DFT results

Crystal	Space group	Method	Result
hexagonal Zr3RhIrIn3	P-6, no. 174	r²SCAN	Zr 4d electron count per atom (filled states) 3.0; band center ε_4d − E_F of occupied Zr states -2.54 eV; Rh 4d electron count per atom (filled states) 8.3; band center ε_4d − E_F of occupied Rh states -2.90 eV; Ir 5d electron count per atom (filled states) 7.9; band center ε_5d − E_F of occupied Ir states -3.25 eV
rhombohedral MgV(CO3)2	R-3, no. 148	r2SCAN+U	V 3d electron count per atom (filled states) 3.5; occupied V 3d band centre relative to the VBM -0.73 eV; C 2p electron count per atom (filled states) 1.4; occupied C 2p band centre relative to the VBM -8.84 eV; O 2p electron count per atom (filled states) 4.9; occupied O 2p band centre relative to the VBM -6.03 eV